First-principles data

According to HSE06, polar orthorhombic (Pca21) Hf0.25Zr0.75O2 with Sr on 6.25% of the cation sites and compensating vacancies on 3.12% of the O sites (stress-free, one quasi-random Zr23Hf7Sr2O62 cell) (remark: not checked against measurements) has a polycrystalline bulk modulus in the Hill approximation of 190 GPa and a GH of 93 GPa. At the r2SCAN+rVV10 level, the etch step (*Ge)2Ge(OH)2 + H2O(g) + H2O(g) → (*Ge)Ge(OH)3 + *GeH + H2O(g) (H2O breaking the Ge-Ge back bond, with a second H2O as the proton's relay; once the site has reacted with 1 H2O) on hydrogen-passivated Ge(100)-2×1 surface with one hydrogen atom on each dimer atom (1.28 nm² cell) shows a lower bound on the imaginary frequency of the transition state of 886 cm⁻¹. According to dielectric-dependent r2SCAN hybrid on r2SCAN geometries, Bi on As's site at the Ga core of the 30° Shockley partial in GaAs (F-43m) (Burgers vector 1/6⟨112⟩, line along ⟨110⟩, glide plane (111), core structure: glide set, with its core atoms paired along the line, one defect per 16.0 Å of line) (remark: the same calculation in r2SCAN missed its lab check in Si) has an Eb to the dislocation (q = 0, Eb > 0 attractive) of 0.36 eV. According to r2SCAN with a full core hole, the O atom (of those within 4 Å) whose 1s level changes most at an O vacancy (charge 0) in amorphous In-Ga-Zn oxide (In:Ga:Zn = 1:1:4) (remark: such values missed their lab check; a learned potential made the glass; some sites may ionize in a larger cell; some sites include a lasting rearrangement of the glass) has a mean O K-edge NEXAFS onset of the 3 sites having 1 In, 1 Ga and 2 Zn as bonded neighbours (threshold of 0.25 Mb, spectra broadened by 1 eV and calibrated to the experimental peak of ZnO) of 531.78 eV, an onset energy E_onset of the O K absorption edge at 0.25 Mb (average of the 5 sites with a first coordination shell of 4 Zn, 1 eV broadening, calibrated against the measured ZnO peak) of 531.88 eV, an O K-edge XAS centroid (528–548 eV, 1 eV broadening, calibrated to the measured ZnO peak, averaged over 25 sites) of 538.54 eV, a spectral centre of mass of the O K-edge absorption (528 to 548 eV, 1 eV smearing, calibrated using the measured peak of ZnO, minimum among 25 sites) of 537.85 eV, a highest of 25 site-resolved oxygen K-edge absorption centroids (taken from 528 to 548 eV, spectra broadened by 1 eV and calibrated to the experimental ZnO peak) of 538.83 eV and a dispersion (1 s.d.) of oxygen K-edge X-ray absorption centroids across 25 sites of 0.23 eV. According to harmonic transition-state theory on RPBE//rev-vdW-DF2, CHCCCH* → 2 CHC* on Rh(100) has a log10(k1/s⁻¹), forward step, T = 200 °C of 0.4, a log10(k1/s⁻¹), forward step, T = 300 °C of 2.7, a log10(k1/s⁻¹), forward step, T = 400 °C of 4.3, a log10 of the site-normalized backward rate constant in s⁻¹ at unit coverages, 300 °C of -0.8 and a log10 of the reaction probability per gas-surface collision at 300 °C of 0.0. At the HSE06 level, K on Al's site in ScAl7N8 (Cm) (an ordered alloy, on the 2a site with 4 N neighbours at a mean 1.91 Å) (remark: a further charge may be stable) shows a highest stable charge state of 2 e. At the HISS level, an O vacancy with 2 N in place of 2 O beside it near the interface of monoclinic HfO2(001) on amorphous SiO2 (0.2 Å into the monoclinic HfO2 from interface 1) (remark: one site in one model; a metastable level in HSE06; involves a charge at which two N have bonded as N2 or its anion; the defect moves or rebonds away from this site; a nearby site is lower; a lower state of another sort isn't counted; includes a wider rearrangement of the stack; the same calculation in HSE06 missed its lab check) shows a Fermi level above the monoclinic HfO2 VBM at which charge states +5 and +4 have equal formation energy of 3.06 eV. According to ωB97M-V/SMD//B3LYP-D4, the second transition state of the Si-N bond-breaking wet-etch reaction of Si(NH2)(OH)2-NH2 (SiN_x cluster model) with aqueous H2F3⁻ (3 further explicit waters, etchant at 1 mol/L, associative path; at this point: Si-N breaks and H transfer) has a Wiberg bond order (WBO) of the silicon–nitrogen bond to the leaving group of 0.07, an IAO net charge q(Si) of the central atom of 1.94 e and a leaving N atom charge (IAO) of -0.86 e.